Crystal, Case, Functional, Remark, Result
N adatom layer on the (100) face of rhodium, surface cell area 1.16 nm², r2SCAN+rVV10//rev-vdW-DF2, the surface itself rearranges, "mean formation energy per adsorbate (8.6 per nm², against N2(g)) -0.38 eV; mean formation energy per adsorbate (10.3 per nm², against N2(g)) -0.13 eV; mean formation energy per adsorbate (12.0 per nm², against N2(g)) 0.08 eV; mean formation energy per adsorbate (13.8 per nm², against N2(g)) 0.21 eV"
an adlayer of Cp on Al-terminated NiAl(100), 1.49 nm² cell, rev-vdW-DF2, not checked against measurements, "mean formation energy per adsorbate (4.7 per nm², against CH4(g) and H2(g)) 4.94 eV"
adlayer of atomic Cu on Al/Cu-terminated θ-CuAl2(101), surface cell area 1.41 nm², r2SCAN+rVV10//rev-vdW-DF2, not checked against measurements; lies above a mixture of thinner and denser layers in rev-vdW-DF2, "mean formation energy per adsorbate (2.1 per nm², against Cu(s)) -0.06 eV"
adlayer of ZrCp on Al-terminated D023-ZrAl3(110), surface cell area 1.47 nm², r2SCAN+rVV10//rev-vdW-DF2, "not checked against measurements; a forced packing, past saturation; may be too high, as it was run without spin", "mean formation energy per adsorbate (5.4 per nm², against Zr(s), CH4(g) and H2(g)) 5.37 eV"
"O adatoms on Al/Cu-terminated η2-CuAl(001), axes b < c < a", surface cell area 1.23 nm², r2SCAN+rVV10//rev-vdW-DF2, not checked against measurements; the surface itself rearranges, "mean formation energy per adsorbate (8.1 per nm², against O2(g)) -4.07 eV"
adlayer of IrCp on Ir(100), surface cell area 1.86 nm², rev-vdW-DF2, not checked against measurements, "mean formation energy per adsorbate (3.8 per nm², against Ir(s), CH4(g) and H2(g)) 4.56 eV; mean formation energy per adsorbate (4.3 per nm², against Ir(s), CH4(g) and H2(g)) 4.83 eV; mean formation energy per adsorbate (4.8 per nm², against Ir(s), CH4(g) and H2(g)) 5.07 eV"
adlayer of PtCp on Pt(111), surface cell area 1.69 nm², r2SCAN+rVV10//rev-vdW-DF2, not checked against measurements, "mean formation energy per adsorbate (0.6 per nm², against Pt(s), CH4(g) and H2(g)) 5.54 eV; mean formation energy per adsorbate (1.2 per nm², against Pt(s), CH4(g) and H2(g)) 5.67 eV; mean formation energy per adsorbate (2.4 per nm², against Pt(s), CH4(g) and H2(g)) 5.68 eV; mean formation energy per adsorbate (3.5 per nm², against Pt(s), CH4(g) and H2(g)) 5.92 eV; mean formation energy per adsorbate (4.1 per nm², against Pt(s), CH4(g) and H2(g)) 6.05 eV; mean formation energy per adsorbate (4.7 per nm², against Pt(s), CH4(g) and H2(g)) 6.19 eV"
Al-terminated Ni2Al3(10-11) with an adlayer of F atoms, surface cell area 1.21 nm², RPBE//rev-vdW-DF2, not checked against measurements, "mean formation energy per adsorbate (0.8 per nm², against F2(g)) -4.60 eV; mean formation energy per adsorbate (4.1 per nm², against F2(g)) -4.46 eV"